SCAN+rVV10 predicts that SrO4 [P2/m] has a density of electronic states g(E) within roughly 0.4 eV on either side of the Fermi level of 1.052 states/eV per atom. GGA-PBEsol gives Br3 Cl3 Ge1 Li1 Na1 Pb1 [R3] ((1,1) superlattice) a directionally averaged hole effective mass (harmonic mean) of 1.016 m0.